[DFT (r2SCAN)] tetragonal SrZnRhSn2(100) slab (P4/nmm), film thickness 9.1 Å: specific surface energy = 0.89 J/m^2
[hybrid DFT (HSE06)] monoclinic Pd3Au2Al (C2/m), neutral gold vacancy (V_{Au}) (site 3 of 3), supercell size: 36 atoms: density of states within about 0.4 eV of the Fermi energy = 0.225 states/eV per atom
[DFT (LDA)] trigonal Ba3ScBi2O9 (P-3m1), germanium on the bismuth site (Ge_{Bi}), sublattice concentration 1/4: density of states within about 0.4 eV of the Fermi energy = 0.078 states/eV per atom
[DFT (LDA)] BeHgS2 (Pmn21), (010) surface, 22.9 Å film: ionization potential (IP) = 5.70 eV
[DFT (r2SCAN)] rhombohedral Ru5Co(10-10) slab (R32), film thickness 4.0 Å: net magnetic moment μ = 0.67 μB per atom
[r²SCAN+D3(BJ)] monoclinic HfZrTiTeSe5 (Cm): formation enthalpy = -1.37 eV atom⁻¹
[optPBE-vdW] rhombohedral Rh2ZnSn4 (R-3m), neutral interstitial tin (Sn_{i}), supercell size: 28 atoms: density of states within about 0.4 eV of the Fermi energy = 0.395 states/eV per atom
[DFT (r2SCAN)] Ag8Al (I4/mmm): density of states within about 0.4 eV of the Fermi energy = 0.266 states/eV per atom
[rVV10] Bi2I5Br (P1): formation enthalpy = -0.86 eV atom⁻¹
[hybrid DFT (HSE06)] orthorhombic LaCN2F (Cmcm), phosphorus on the nitrogen site (P_{N}), sublattice concentration 1/20: calculated largest spacing between adjacent energy levels near the Fermi level = 3.386 eV, calculated ε(lowest unoccupied) − ε(highest occupied) = 3.386 eV
[PET-OMat-S (machine-learned potential)] monoclinic Ba4Ca2FeRuSe12 (C2/m): modulus of rigidity (Hill average) = 14.86 GPa, VRH Young's modulus = 40.00 GPa, highest zone-center phonon frequency of the computed cell = 254.4 cm-1, Poisson's ratio (Voigt–Reuss–Hill average) = 0.346, longitudinal sound velocity vl (polycrystalline) = 3.537 km s⁻¹, S-wave velocity of the polycrystalline material = 1.715 km s⁻¹
[WC] monoclinic LiCa2Y3S6 (C2/m): formation enthalpy = -2.27 eV atom⁻¹
[r²SCAN+D3(BJ)] InAlS3 (C2/m), neutral Al-on-In antisite, 30-atom cell: average outward displacement of the defect's nearest neighbors = -0.172 Å, maximum atomic displacement in the host lattice = 0.247 Å
[optB88-vdW] cubic TiW7 (Im-3m), neutral tungsten vacancy (V_{W}) (next to 8 W), 32-site supercell, μ_W at the W-rich limit (remark: doubtful: it includes the strain energy of another functional's geometry): formation energy = 4.16 eV
[DFT (LDA)] hexagonal molybdenum digermanide (MoGe2) (P6222), (0001) facet, film thickness 6.7 Å: vacuum work function = 4.66 eV
[DFT (LDA)] C15 TaV2 (Fd-3m), Na substituting for Ta, 1 in 8 (remark: doubtful: it includes the strain energy of another functional's geometry): substitutional energy = 4.66 eV
[r²SCAN+SOC] monoclinic Mg3ZnIn (C2/m), neutral magnesium vacancy (V_{Mg}) (next to 1 In, 7 Mg and 5 Zn), supercell size: 30 atoms: density of states within about 0.4 eV of the Fermi energy = 0.349 states/eV per atom
[r²SCAN+SOC] orthorhombic Ce2Ru2Al(110) slab (Cmce), film thickness 10.1 Å (remark: doubtful: it includes the strain energy of another functional's geometry): specific surface energy = 1.19 J/m^2
[hybrid DFT (HSE06)] ScHfZn2, (110) film, around 9 angstroms thick, outermost hafnium swapped out for yttrium: vacuum work function = 3.47 eV
[PET-OMat-S (machine-learned potential)] rhombohedral SrHfSb2(11-20) slab (R-3m), film thickness 6.3 Å: specific surface energy = 0.72 J/m^2
[MS0] monoclinic Mg5Zn3O8 (P2/m), neutral magnesium vacancy (V_{Mg}) (site 2 of 3), supercell size: 32 atoms: net spin magnetization integrated over the cell = 2 Bohr magnetons, max. atomic spin moment ms = 0.217 Bohr magnetons
[PBEsol+SOC] DyTiGe, (001) film, around 8 angstroms thick, outermost dysprosium swapped out for lutetium: density of states within about 0.2 eV of the Fermi energy = 0.767 states/eV per atom
[SCAN+rVV10] orthorhombic In2CrTeO8 (Cmmm): max. atomic spin moment ms = 2.102 Bohr magnetons
[hybrid DFT (HSE06)] monoclinic Ga2AlSb3 (Cm), neutral antimony vacancy (V_{Sb}) (next to 1 Al and 3 Ga), supercell size: 36 atoms: calculated ε(lowest unoccupied) − ε(highest occupied) = 0.000 eV